Relaxed structures from a DFT study of the etch step (*Ge)(*GeH)GeI2 + HI(g) → (*Ge)GeI3 + *GeH2 (HI breaking the Ge-Ge chain bond; once the site has reacted with 1 HI) on Ge(110), with one H on each top Ge atom

They can include metastable forms, forms that only their symmetry keeps from distorting, and reference structures, such as a clean host or a free molecule. Many lattices were held, and may come from another functional. Learned potentials proposed many of the starting structures, and made any amorphous part.

A slab (60 Ge, 24 H and 2 I atoms), relaxed in r2SCAN+rVV10 with the first 24 atoms held:
86
Lattice="11.9997 0 0 0 11.3135 0 0 0 25" pbc="T T F"
H 2 0.518 6
H 6 0.518 6
H 10 0.518 6
H 0 3.724 6
H 4 3.724 6
H 8 3.724 6
H 2 6.175 6
H 6 6.175 6
H 10 6.175 6
H 0 9.381 6
H 4 9.381 6
H 8 9.381 6
Ge 2 1.414 7.253
Ge 6 1.414 7.253
Ge 10 1.414 7.253
Ge 0 2.828 7.253
Ge 4 2.828 7.253
Ge 8 2.828 7.253
Ge 2 7.071 7.253
Ge 6 7.071 7.253
Ge 10 7.071 7.253
Ge 0 8.485 7.253
Ge 4 8.485 7.253
Ge 8 8.485 7.253
Ge 9.988 0.001 9.222
Ge 0.005 4.246 9.226
Ge 4.013 4.23 9.23
Ge 9.993 5.648 9.235
Ge 2.013 5.661 9.238
Ge 6.001 5.659 9.237
Ge 4.014 9.908 9.243
Ge 7.991 9.908 9.237
Ge 11.981 9.908 9.225
Ge 1.998 11.295 9.222
Ge 6 0.02 9.303
Ge 7.989 4.226 9.259
Ge 2.005 1.38 11.212
Ge 9.999 1.387 11.225
Ge 0.007 2.799 11.189
Ge 3.994 2.8 11.213
Ge 6.012 7.071 11.233
Ge 9.978 7.064 11.226
Ge 1.997 7.158 11.178
Ge 7.999 8.498 11.226
Ge 11.972 8.506 11.219
Ge 8.001 2.801 11.272
Ge 4.033 8.527 11.258
Ge 6.008 1.385 11.409
Ge 0.004 4.297 13.096
Ge 3.893 4.334 13.08
Ge 1.944 5.762 13.136
Ge 5.96 5.609 13.189
Ge 9.969 5.614 13.197
Ge 0.014 9.882 13.24
Ge 2.013 11.307 13.227
Ge 10.025 11.302 13.228
Ge 7.958 4.179 13.288
Ge 8.061 9.817 13.289
Ge 4.012 9.88 13.331
Ge 6.072 11.226 13.502
H 5.2 2.293 14.909
Ge 1.967 1.492 15.139
Ge 10.159 1.478 15.143
Ge 0.052 2.952 15.073
Ge 3.838 3.018 15.076
Ge 1.966 7.05 15.202
Ge 5.967 6.975 15.181
Ge 10.039 6.974 15.196
Ge 8.01 8.276 15.185
Ge 11.978 8.444 15.215
Ge 3.988 8.389 15.264
Ge 8.133 2.827 15.367
Ge 6.567 0.976 15.906
H 0.033 3.829 16.346
H 3.94 3.922 16.307
H 10.464 0.588 16.356
H 1.874 0.652 16.425
H 1.931 6.066 16.396
H 5.979 6.052 16.425
H 10.085 6.055 16.439
H 7.987 9.099 16.477
H 4.015 9.266 16.537
H 11.947 9.338 16.477
H 8.282 3.781 16.567
I 4.678 1.034 17.704
I 8.13 11.279 17.837

A slab (60 Ge, 24 H and 2 I atoms), relaxed in r2SCAN+rVV10 with the first 24 atoms held:
86
Lattice="11.9997 0 0 0 11.3135 0 0 0 27.5" pbc="T T F"
H 2 0.518 6
H 6 0.518 6
H 10 0.518 6
H 0 3.724 6
H 4 3.724 6
H 8 3.724 6
H 2 6.175 6
H 6 6.175 6
H 10 6.175 6
H 0 9.381 6
H 4 9.381 6
H 8 9.381 6
Ge 2 1.414 7.253
Ge 6 1.414 7.253
Ge 10 1.414 7.253
Ge 0 2.828 7.253
Ge 4 2.828 7.253
Ge 8 2.828 7.253
Ge 2 7.071 7.253
Ge 6 7.071 7.253
Ge 10 7.071 7.253
Ge 0 8.485 7.253
Ge 4 8.485 7.253
Ge 8 8.485 7.253
Ge 9.987 0 9.22
Ge 0.006 4.248 9.223
Ge 4.014 4.231 9.23
Ge 9.994 5.647 9.234
Ge 2.015 5.662 9.237
Ge 6.004 5.656 9.235
Ge 4.014 9.907 9.241
Ge 7.989 9.909 9.233
Ge 11.981 9.909 9.224
Ge 1.999 11.294 9.222
Ge 5.998 0.021 9.299
Ge 7.991 4.225 9.259
Ge 2.006 1.385 11.208
Ge 9.999 1.392 11.216
Ge 0.008 2.803 11.187
Ge 3.995 2.806 11.215
Ge 6.016 7.068 11.23
Ge 9.983 7.063 11.222
Ge 2.002 7.154 11.179
Ge 8.002 8.497 11.219
Ge 11.978 8.503 11.214
Ge 7.998 2.8 11.271
Ge 4.037 8.524 11.255
Ge 6.005 1.387 11.402
Ge 0.004 4.295 13.1
Ge 3.897 4.335 13.092
Ge 1.945 5.76 13.139
Ge 5.966 5.614 13.191
Ge 9.97 5.614 13.192
Ge 0.016 9.885 13.231
Ge 2.015 11.31 13.223
Ge 10.024 11.302 13.213
Ge 7.959 4.178 13.288
Ge 8.055 9.825 13.277
Ge 4.014 9.883 13.323
Ge 6.066 11.237 13.502
H 5.2 2.308 14.958
Ge 1.958 1.487 15.142
Ge 10.148 1.467 15.137
Ge 0.041 2.944 15.074
Ge 3.822 3.027 15.099
Ge 5.974 6.99 15.179
Ge 10.038 6.982 15.185
Ge 1.963 7.059 15.2
Ge 8.015 8.294 15.18
Ge 11.975 8.452 15.206
Ge 3.988 8.395 15.256
Ge 8.131 2.827 15.369
Ge 6.555 0.983 15.918
H 10.451 0.574 16.348
H 0.022 3.821 16.348
H 3.9 3.938 16.335
H 1.862 0.642 16.424
H 1.927 6.079 16.396
H 5.988 6.064 16.421
H 10.088 6.065 16.43
H 8 9.122 16.47
H 4.011 9.276 16.527
H 11.94 9.347 16.467
H 8.295 3.784 16.566
I 4.662 1.021 17.718
I 8.119 11.298 17.858

A slab (60 Ge, 25 H and 3 I atoms), relaxed in r2SCAN+rVV10 with the first 24 atoms held:
88
Lattice="11.9997 0 0 0 11.3135 0 0 0 27.5" pbc="T T F"
H 2 0.518 6
H 6 0.518 6
H 10 0.518 6
H 0 3.724 6
H 4 3.724 6
H 8 3.724 6
H 2 6.175 6
H 6 6.175 6
H 10 6.175 6
H 0 9.381 6
H 4 9.381 6
H 8 9.381 6
Ge 2 1.414 7.253
Ge 6 1.414 7.253
Ge 10 1.414 7.253
Ge 0 2.828 7.253
Ge 4 2.828 7.253
Ge 8 2.828 7.253
Ge 2 7.071 7.253
Ge 6 7.071 7.253
Ge 10 7.071 7.253
Ge 0 8.485 7.253
Ge 4 8.485 7.253
Ge 8 8.485 7.253
Ge 11.992 4.249 9.239
Ge 4.003 4.256 9.216
Ge 1.999 5.66 9.235
Ge 6.012 5.662 9.24
Ge 4.001 9.895 9.239
Ge 11.997 9.881 9.245
Ge 1.994 11.3 9.229
Ge 6.005 11.292 9.227
Ge 10.005 11.308 9.231
Ge 7.999 4.229 9.262
Ge 9.982 5.668 9.252
Ge 8.01 9.892 9.251
Ge 1.997 1.397 11.217
Ge 5.995 1.43 11.21
Ge 9.998 1.397 11.22
Ge 3.988 2.829 11.181
Ge 11.998 2.818 11.218
Ge 2.013 7.059 11.24
Ge 4.026 8.468 11.225
Ge 11.994 8.461 11.246
Ge 8.009 2.824 11.281
Ge 6.03 7.053 11.257
Ge 9.985 7.05 11.283
Ge 7.99 8.524 11.285
Ge 0.023 4.235 13.202
Ge 4.044 4.214 13.18
Ge 2.022 5.626 13.223
Ge 6.053 5.61 13.235
Ge 11.972 9.872 13.238
Ge 1.965 11.287 13.208
Ge 5.928 11.273 13.164
Ge 10.027 0.052 13.251
Ge 9.976 5.591 13.263
Ge 3.948 9.856 13.256
Ge 8.02 9.954 13.347
Ge 7.999 4.11 13.374
H 5.241 1.402 14.377
Ge 4.172 2.571 14.977
Ge 2.067 1.383 15.191
Ge 10.115 1.478 15.224
Ge 0.116 2.843 15.183
Ge 2.008 7.042 15.205
Ge 6.004 7.043 15.202
Ge 10.019 7.038 15.222
Ge 0.008 8.436 15.212
Ge 4.004 8.424 15.228
Ge 8.011 8.418 15.253
Ge 8.068 2.842 15.548
H 4.815 3.183 16.229
H 10.305 0.431 16.348
H 2.018 0.48 16.437
H 0.154 3.756 16.43
H 6.006 6.129 16.448
H 8.598 3.989 16.452
H 2.003 6.127 16.453
H 10.018 6.172 16.501
H 0.025 9.332 16.473
H 3.997 9.343 16.468
H 8.03 9.268 16.547
Ge 7.195 0.634 16.669
I 4.868 0.592 17.919
I 8.636 1.275 18.817
H 7.057 3.237 19.017
I 6.094 4.574 19.027

A slab (60 Ge, 25 H and 3 I atoms), relaxed in r2SCAN+rVV10 with the first 24 atoms held:
88
Lattice="11.9997 0 0 0 11.3135 0 0 0 27.5" pbc="T T F"
H 2 0.518 6
H 6 0.518 6
H 10 0.518 6
H 0 3.724 6
H 4 3.724 6
H 8 3.724 6
H 2 6.175 6
H 6 6.175 6
H 10 6.175 6
H 0 9.381 6
H 4 9.381 6
H 8 9.381 6
Ge 2 1.414 7.253
Ge 6 1.414 7.253
Ge 10 1.414 7.253
Ge 0 2.828 7.253
Ge 4 2.828 7.253
Ge 8 2.828 7.253
Ge 2 7.071 7.253
Ge 6 7.071 7.253
Ge 10 7.071 7.253
Ge 0 8.485 7.253
Ge 4 8.485 7.253
Ge 8 8.485 7.253
Ge 2.002 0.003 9.236
Ge 5.997 0.007 9.243
Ge 9.998 0.006 9.237
Ge 0.007 4.24 9.232
Ge 4.001 4.239 9.245
Ge 7.998 4.236 9.246
Ge 10.005 5.64 9.226
Ge 2.002 5.657 9.239
Ge 6 5.651 9.237
Ge 4 9.901 9.239
Ge 7.999 9.903 9.232
Ge 11.997 9.908 9.231
Ge 1.995 1.413 11.234
Ge 10 1.415 11.235
Ge 11.998 2.835 11.232
Ge 10.014 7.044 11.214
Ge 1.987 7.085 11.224
Ge 6.001 7.061 11.232
Ge 8.022 8.446 11.191
Ge 4.001 8.482 11.234
Ge 11.987 8.492 11.219
Ge 6.007 1.413 11.251
Ge 3.998 2.829 11.257
Ge 8.003 2.833 11.257
Ge 9.989 0.001 13.227
Ge 11.984 4.241 13.236
Ge 3.971 4.337 13.214
Ge 1.954 5.704 13.237
Ge 9.992 5.668 13.233
Ge 8.051 9.826 13.18
Ge 4.004 9.877 13.245
Ge 11.982 9.886 13.226
Ge 6.056 11.198 13.157
Ge 1.992 11.278 13.202
Ge 8 4.239 13.264
Ge 6.019 5.679 13.257
H 6.194 0.687 14.47
H 5.109 1.907 15.044
Ge 3.849 2.782 15.081
Ge 1.894 1.371 15.184
Ge 9.956 1.4 15.226
Ge 11.943 2.794 15.202
Ge 1.989 7.104 15.238
Ge 6.027 7.106 15.236
Ge 10.01 7.088 15.221
Ge 4.009 8.466 15.236
Ge 8.024 8.486 15.209
Ge 11.995 8.49 15.224
Ge 8.158 3.01 15.367
H 6.819 2.408 15.778
H 8.565 4.036 16.435
H 8.022 9.446 16.422
H 1.965 0.514 16.47
H 10 0.493 16.475
H 11.98 3.677 16.472
H 1.973 6.171 16.472
H 6.047 6.193 16.483
H 10.022 6.181 16.473
H 4.012 9.405 16.476
H 11.989 9.415 16.465
I 4.13 3.68 17.506
Ge 4.792 0.609 17.622
I 7.178 0.649 18.674
I 3.298 11.184 19.6

A slab (60 Ge, 25 H and 3 I atoms), relaxed in r2SCAN+rVV10 with the first 24 atoms held:
88
Lattice="11.9997 0 0 0 11.3135 0 0 0 27.5" pbc="T T F"
H 2 0.518 6
H 6 0.518 6
H 10 0.518 6
H 0 3.724 6
H 4 3.724 6
H 8 3.724 6
H 2 6.175 6
H 6 6.175 6
H 10 6.175 6
H 0 9.381 6
H 4 9.381 6
H 8 9.381 6
Ge 2 1.414 7.253
Ge 6 1.414 7.253
Ge 10 1.414 7.253
Ge 0 2.828 7.253
Ge 4 2.828 7.253
Ge 8 2.828 7.253
Ge 2 7.071 7.253
Ge 6 7.071 7.253
Ge 10 7.071 7.253
Ge 0 8.485 7.253
Ge 4 8.485 7.253
Ge 8 8.485 7.253
Ge 0.007 4.246 9.224
Ge 4.015 4.23 9.233
Ge 9.995 5.645 9.233
Ge 2.016 5.66 9.238
Ge 6.002 5.659 9.237
Ge 4.015 9.908 9.241
Ge 7.989 9.909 9.233
Ge 11.984 9.909 9.224
Ge 2 11.296 9.223
Ge 9.988 11.312 9.218
Ge 5.998 0.022 9.301
Ge 7.989 4.226 9.258
Ge 2.004 1.387 11.212
Ge 9.998 1.391 11.213
Ge 0.005 2.804 11.189
Ge 3.994 2.807 11.223
Ge 6.013 7.07 11.231
Ge 9.984 7.065 11.219
Ge 2.006 7.152 11.18
Ge 8.002 8.493 11.216
Ge 11.982 8.502 11.213
Ge 8 2.802 11.268
Ge 4.036 8.528 11.259
Ge 6.007 1.389 11.403
Ge 3.898 4.335 13.103
Ge 11.995 4.306 13.094
Ge 1.944 5.759 13.141
Ge 5.964 5.617 13.192
Ge 9.964 5.627 13.196
Ge 0.019 9.88 13.231
Ge 2.013 11.312 13.226
Ge 10.029 11.298 13.207
Ge 7.958 4.184 13.279
Ge 8.069 9.813 13.275
Ge 4.012 9.883 13.331
Ge 6.08 11.218 13.487
H 5.177 2.248 14.92
Ge 1.937 1.494 15.142
Ge 10.144 1.466 15.126
Ge 0.027 2.957 15.067
Ge 3.824 3.008 15.1
Ge 5.973 6.985 15.184
Ge 10.033 6.985 15.2
Ge 1.964 7.053 15.2
Ge 8.009 8.298 15.192
Ge 11.976 8.449 15.21
Ge 3.987 8.387 15.258
Ge 8.137 2.84 15.36
Ge 6.579 0.977 15.888
H 10.455 0.573 16.335
H 0.002 3.828 16.345
H 1.818 0.649 16.423
H 3.963 3.883 16.359
H 1.934 6.07 16.396
H 5.987 6.055 16.42
H 10.084 6.062 16.44
H 7.986 9.139 16.474
H 4.004 9.256 16.536
H 11.949 9.349 16.468
H 8.316 3.792 16.556
I 4.621 0.867 17.648
I 8.129 0.042 17.871
H 5.83 2.996 18.666
I 6.394 4.44 19.182

A slab (60 Ge, 25 H and 3 I atoms), relaxed in r2SCAN+rVV10 with the first 24 atoms held:
88
Lattice="11.9997 0 0 0 11.3135 0 0 0 27.5" pbc="T T F"
H 2 0.518 6
H 6 0.518 6
H 10 0.518 6
H 0 3.724 6
H 4 3.724 6
H 8 3.724 6
H 2 6.175 6
H 6 6.175 6
H 10 6.175 6
H 0 9.381 6
H 4 9.381 6
H 8 9.381 6
Ge 2 1.414 7.253
Ge 6 1.414 7.253
Ge 10 1.414 7.253
Ge 0 2.828 7.253
Ge 4 2.828 7.253
Ge 8 2.828 7.253
Ge 2 7.071 7.253
Ge 6 7.071 7.253
Ge 10 7.071 7.253
Ge 0 8.485 7.253
Ge 4 8.485 7.253
Ge 8 8.485 7.253
Ge 0.009 4.246 9.223
Ge 4.016 4.227 9.233
Ge 9.996 5.644 9.233
Ge 2.019 5.661 9.238
Ge 6.001 5.657 9.236
Ge 4.013 9.908 9.245
Ge 7.991 9.909 9.234
Ge 11.986 9.906 9.225
Ge 1.999 11.297 9.225
Ge 9.991 11.309 9.215
Ge 5.999 0.018 9.299
Ge 7.991 4.226 9.254
Ge 2.004 1.384 11.218
Ge 10.001 1.384 11.21
Ge 0.004 2.802 11.188
Ge 3.997 2.803 11.222
Ge 2.011 7.15 11.181
Ge 6.014 7.068 11.232
Ge 9.988 7.063 11.219
Ge 8.006 8.487 11.213
Ge 11.986 8.498 11.215
Ge 8.001 2.795 11.257
Ge 4.04 8.53 11.266
Ge 6.009 1.38 11.401
Ge 3.904 4.329 13.104
Ge 11.99 4.304 13.094
Ge 1.945 5.748 13.138
Ge 5.97 5.618 13.196
Ge 9.961 5.631 13.2
Ge 0.026 9.869 13.238
Ge 2.014 11.307 13.235
Ge 10.033 11.284 13.199
Ge 7.959 4.182 13.263
Ge 8.074 9.801 13.273
Ge 4.017 9.878 13.348
Ge 6.092 11.208 13.48
H 5.147 2.138 14.817
Ge 1.927 1.495 15.147
Ge 10.137 1.456 15.11
Ge 0.014 2.951 15.063
Ge 3.846 2.97 15.081
Ge 1.965 7.033 15.2
Ge 5.982 6.975 15.199
Ge 10.031 6.983 15.212
Ge 8.011 8.305 15.207
Ge 11.983 8.437 15.219
Ge 8.133 2.834 15.334
Ge 3.988 8.367 15.269
Ge 6.563 0.977 15.87
H 10.441 0.561 16.319
H 11.973 3.817 16.344
H 1.797 0.658 16.431
H 4.093 3.802 16.351
H 1.931 6.046 16.393
H 6.001 6.039 16.432
H 10.076 6.054 16.448
H 8.323 3.79 16.524
H 7.986 9.17 16.476
H 11.963 9.337 16.477
H 3.993 9.223 16.552
I 4.617 0.777 17.589
I 8.153 0.102 17.913
H 7.35 2.572 18.883
I 6.85 4.074 19.286

A slab (60 Ge, 25 H and 3 I atoms), relaxed in r2SCAN+rVV10 with the first 24 atoms held:
88
Lattice="11.9997 0 0 0 11.3135 0 0 0 27.5" pbc="T T F"
H 2 0.518 6
H 6 0.518 6
H 10 0.518 6
H 0 3.724 6
H 4 3.724 6
H 8 3.724 6
H 2 6.175 6
H 6 6.175 6
H 10 6.175 6
H 0 9.381 6
H 4 9.381 6
H 8 9.381 6
Ge 2 1.414 7.253
Ge 6 1.414 7.253
Ge 10 1.414 7.253
Ge 0 2.828 7.253
Ge 4 2.828 7.253
Ge 8 2.828 7.253
Ge 2 7.071 7.253
Ge 6 7.071 7.253
Ge 10 7.071 7.253
Ge 0 8.485 7.253
Ge 4 8.485 7.253
Ge 8 8.485 7.253
Ge 11.99 4.247 9.239
Ge 4.002 4.251 9.224
Ge 1.999 5.656 9.235
Ge 6.008 5.659 9.242
Ge 9.98 5.665 9.246
Ge 0.002 9.888 9.241
Ge 3.997 9.896 9.236
Ge 8.011 9.896 9.246
Ge 1.997 11.309 9.229
Ge 6.005 11.292 9.228
Ge 10.006 11.312 9.237
Ge 7.995 4.229 9.252
Ge 2.003 1.402 11.219
Ge 5.994 1.427 11.219
Ge 10.003 1.401 11.233
Ge 0.002 2.822 11.224
Ge 3.995 2.84 11.209
Ge 2.005 7.042 11.247
Ge -0.001 8.463 11.232
Ge 4.017 8.452 11.207
Ge 8.011 2.829 11.267
Ge 6.02 7.043 11.266
Ge 9.993 7.065 11.26
Ge 7.982 8.516 11.266
Ge 5.903 11.201 13.123
Ge 10.021 0.02 13.248
Ge 0.029 4.23 13.217
Ge 4.064 4.219 13.231
Ge 2.031 5.62 13.245
Ge 10.013 5.634 13.245
Ge 3.91 9.814 13.247
Ge 11.971 9.851 13.234
Ge 1.951 11.274 13.191
Ge 8.027 4.199 13.3
Ge 6.048 5.669 13.299
Ge 8.015 9.922 13.333
H 5.127 1.34 14.276
Ge 4.15 2.489 14.956
Ge 2.039 1.338 15.191
Ge 10.144 1.407 15.249
Ge 0.111 2.816 15.189
Ge 1.996 7.034 15.226
Ge 10.012 7.053 15.226
Ge 0.007 8.438 15.227
Ge 8.188 2.829 15.337
Ge 6.009 7.101 15.312
Ge 3.973 8.441 15.266
Ge 8.029 8.466 15.296
H 6.96 1.93 15.44
H 4.891 2.866 16.247
H 2.01 0.426 16.429
H 0.147 3.714 16.446
H 3.847 9.429 16.443
H 10.219 0.45 16.45
H 8.227 3.8 16.517
H 1.982 6.111 16.466
H 5.999 6.11 16.491
H 10.017 6.14 16.474
H 0.022 9.352 16.473
H 8.163 9.41 16.506
Ge 5.956 10.924 17.424
I 7.974 0.876 18.595
I 3.94 0.738 18.725
I 6.036 8.614 18.762

A slab (60 Ge, 25 H and 3 I atoms), relaxed in r2SCAN+rVV10 with the first 24 atoms held:
88
Lattice="11.9997 0 0 0 11.3135 0 0 0 27.5" pbc="T T F"
H 2 0.518 6
H 6 0.518 6
H 10 0.518 6
H 0 3.724 6
H 4 3.724 6
H 8 3.724 6
H 2 6.175 6
H 6 6.175 6
H 10 6.175 6
H 0 9.381 6
H 4 9.381 6
H 8 9.381 6
Ge 2 1.414 7.253
Ge 6 1.414 7.253
Ge 10 1.414 7.253
Ge 0 2.828 7.253
Ge 4 2.828 7.253
Ge 8 2.828 7.253
Ge 2 7.071 7.253
Ge 6 7.071 7.253
Ge 10 7.071 7.253
Ge 0 8.485 7.253
Ge 4 8.485 7.253
Ge 8 8.485 7.253
Ge -0.001 4.237 9.243
Ge 4.003 4.235 9.24
Ge 7.996 4.235 9.241
Ge 2.004 5.656 9.238
Ge 5.999 5.656 9.24
Ge 9.995 5.656 9.238
Ge 0 9.897 9.234
Ge 3.994 9.897 9.243
Ge 8.007 9.898 9.242
Ge 1.995 11.311 9.234
Ge 6 11.297 9.239
Ge 10.005 11.312 9.235
Ge 1.997 1.393 11.235
Ge 10.007 1.393 11.236
Ge 0.002 2.822 11.237
Ge 3.981 2.827 11.242
Ge 8.023 2.827 11.243
Ge 1.984 7.059 11.243
Ge 10.019 7.059 11.242
Ge 0.001 8.491 11.23
Ge 4.005 8.47 11.225
Ge 7.997 8.47 11.224
Ge 6.002 1.432 11.255
Ge 6.001 7.047 11.257
Ge 6.003 11.086 13.051
Ge 1.977 0.002 13.247
Ge 10.024 0.004 13.249
Ge 0.002 4.218 13.242
Ge 3.984 4.228 13.236
Ge 8.023 4.228 13.237
Ge 1.993 5.648 13.234
Ge 6.003 5.62 13.247
Ge 10.013 5.649 13.233
Ge 0 9.869 13.248
Ge 3.937 9.843 13.291
Ge 8.067 9.841 13.292
Ge 1.97 1.396 15.243
Ge 10.026 1.4 15.245
Ge -0.001 2.786 15.222
Ge 6.004 7.032 15.231
Ge 10.015 7.048 15.229
Ge 1.993 7.051 15.229
Ge 0.003 8.449 15.234
H 5.132 2.014 15.35
Ge 3.866 2.876 15.254
Ge 8.141 2.892 15.262
Ge 4.006 8.412 15.265
Ge 8.003 8.41 15.265
H 6.87 2.055 15.379
H 3.767 3.847 16.436
H 8.267 3.87 16.428
H 1.986 0.479 16.485
H 10.009 0.483 16.487
H 0.002 3.701 16.468
H 1.972 6.125 16.466
H 6.002 6.11 16.473
H 10.037 6.121 16.465
H 3.986 9.343 16.498
H 8.023 9.342 16.497
H 0.002 9.368 16.476
Ge 6.014 0.151 17.662
I 6.003 2.642 18.567
I 3.96 10.523 19.037
I 8.086 10.548 19.029
